crystal, space group, functional, result
Zr2V3Ge4, "P2_1/c, no. 14", r²SCAN, zz component of the Zr electric-field-gradient tensor in its principal axis system -1.62 ×10²¹ V/m²; Zr quadrupolar asymmetry parameter η_Q 0.86; Zr quadrupolar coupling constant C_Q (absolute value) 6.90 MHz; Zr NQR frequency ν_NQR (highest line) 1.87 MHz
Ca2ZnAl, "Amm2, no. 38", r²SCAN, zz component of the Zn electric-field-gradient tensor in its principal axis system 7.35 ×10²¹ V/m²; Zn quadrupolar asymmetry parameter η_Q 0.64; Zn quadrupolar coupling constant C_Q (absolute value) 21.7 MHz; Zn NQR frequency ν_NQR (highest line) 6.09 MHz; zz component of the Al electric-field-gradient tensor in its principal axis system 2.86 ×10²¹ V/m²; Al quadrupolar asymmetry parameter η_Q 0.60
BaPdAgSb2, "I-4m2, no. 119", r²SCAN+rVV10, zz component of the Ba electric-field-gradient tensor in its principal axis system -0.72 ×10²¹ V/m²; Ba quadrupolar asymmetry parameter η_Q 0.00; Ba quadrupolar coupling constant C_Q (absolute value) 4.13 MHz; Ba NQR frequency ν_NQR (highest line) 2.07 MHz; zz component of the Ag electric-field-gradient tensor in its principal axis system -0.94 ×10²¹ V/m²; Ag quadrupolar asymmetry parameter η_Q 0.00
Sr3Ag2As4, "C2/m, no. 12", r²SCAN+rVV10, zz component of the Ag electric-field-gradient tensor in its principal axis system 15.5 ×10²¹ V/m²; Ag quadrupolar asymmetry parameter η_Q 0.51
Cu2SnSeS2, "Cmc2_1, no. 36", r²SCAN, zz component of the Se electric-field-gradient tensor in its principal axis system -26.0 ×10²¹ V/m²; Se quadrupolar asymmetry parameter η_Q 0.47; zz component of the S electric-field-gradient tensor in its principal axis system 12.4 ×10²¹ V/m²; S quadrupolar asymmetry parameter η_Q 0.05; S quadrupolar coupling constant C_Q (absolute value) 20.8 MHz; S NQR frequency ν_NQR (highest line) 10.4 MHz
Ti4TaCo5, "P4/mmm, no. 123", r²SCAN, zz component of the Ta electric-field-gradient tensor in its principal axis system 4.84 ×10²¹ V/m²; Ta quadrupolar asymmetry parameter η_Q 0.00; Ta quadrupolar coupling constant C_Q (absolute value) 371 MHz; Ta NQR frequency ν_NQR (highest line) 79.5 MHz
GdFe2Si2, "I4/mmm, no. 139", r²SCAN, zz component of the Gd electric-field-gradient tensor in its principal axis system -2.81 ×10²¹ V/m²; Gd quadrupolar asymmetry parameter η_Q 0.00; Gd quadrupolar coupling constant C_Q (absolute value) 86.4 MHz; Gd NQR frequency ν_NQR (highest line) 43.2 MHz; zz component of the Fe electric-field-gradient tensor in its principal axis system -1.61 ×10²¹ V/m²; Fe quadrupolar asymmetry parameter η_Q 0.00
BaLaAsO, "Pmc2_1, no. 26", r²SCAN+rVV10, zz component of the Ba electric-field-gradient tensor in its principal axis system 17.8 ×10²¹ V/m²; Ba quadrupolar asymmetry parameter η_Q 0.65; Ba quadrupolar coupling constant C_Q (absolute value) 102 MHz; Ba NQR frequency ν_NQR (highest line) 54.3 MHz; zz component of the La electric-field-gradient tensor in its principal axis system -26.0 ×10²¹ V/m²; La quadrupolar asymmetry parameter η_Q 0.13
RbBaBr3, "Pnma, no. 62", r²SCAN+rVV10, zz component of the Rb electric-field-gradient tensor in its principal axis system -3.11 ×10²¹ V/m²; Rb quadrupolar asymmetry parameter η_Q 0.71; Rb quadrupolar coupling constant C_Q (absolute value) 10.0 MHz; Rb NQR frequency ν_NQR (highest line) 5.41 MHz; zz component of the Ba electric-field-gradient tensor in its principal axis system -2.70 ×10²¹ V/m²; Ba quadrupolar asymmetry parameter η_Q 0.13
Sc2AgIn, "P4/mmm, no. 123", r²SCAN, zz component of the In electric-field-gradient tensor in its principal axis system 3.70 ×10²¹ V/m²; In quadrupolar asymmetry parameter η_Q 0.00; In quadrupolar coupling constant C_Q (absolute value) 69.1 MHz; In NQR frequency ν_NQR (highest line) 11.5 MHz
Ca3Ce2TiP6, "C2/m, no. 12", r²SCAN, zz component of the Ti electric-field-gradient tensor in its principal axis system -0.167 ×10²¹ V/m²; Ti quadrupolar asymmetry parameter η_Q 0.16; Ti quadrupolar coupling constant C_Q (absolute value) 0.997 MHz; Ti NQR frequency ν_NQR (highest line) 0.213 MHz
SrZn2, "P6/mmm, no. 191", r²SCAN, zz component of the Sr electric-field-gradient tensor in its principal axis system -2.46 ×10²¹ V/m²; Sr quadrupolar asymmetry parameter η_Q 0.00; Sr quadrupolar coupling constant C_Q (absolute value) 18.1 MHz; Sr NQR frequency ν_NQR (highest line) 3.02 MHz; zz component of the Zn electric-field-gradient tensor in its principal axis system 6.82 ×10²¹ V/m²; Zn quadrupolar asymmetry parameter η_Q 0.00
Ba2MgIr4Ge4, "Cmcm, no. 63", r²SCAN, zz component of the Ba electric-field-gradient tensor in its principal axis system 13.3 ×10²¹ V/m²; Ba quadrupolar asymmetry parameter η_Q 0.14; Ba quadrupolar coupling constant C_Q (absolute value) 75.8 MHz; Ba NQR frequency ν_NQR (highest line) 38.0 MHz; zz component of the Mg electric-field-gradient tensor in its principal axis system -3.01 ×10²¹ V/m²; Mg quadrupolar asymmetry parameter η_Q 0.41
C12H16N2O5S, P-1, r²SCAN+rVV10, zz component of the S electric-field-gradient tensor in its principal axis system 2.29 ×10²¹ V/m²; S quadrupolar asymmetry parameter η_Q 0.24; S quadrupolar coupling constant C_Q (absolute value) 3.84 MHz; S NQR frequency ν_NQR (highest line) 1.94 MHz
Zr3MnGa3Ge2, "P-62m, no. 189", r²SCAN, zz component of the Ge electric-field-gradient tensor in its principal axis system -7.23 ×10²¹ V/m²; Ge quadrupolar asymmetry parameter η_Q 0.02; Ge quadrupolar coupling constant C_Q (absolute value) 34.2 MHz; Ge NQR frequency ν_NQR (highest line) 5.71 MHz
OF2, "Pnma, no. 62", r²SCAN+rVV10, zz component of the O electric-field-gradient tensor in its principal axis system -47.1 ×10²¹ V/m²; O quadrupolar asymmetry parameter η_Q 0.29; O quadrupolar coupling constant C_Q (absolute value) 29.2 MHz; O NQR frequency ν_NQR (highest line) 8.61 MHz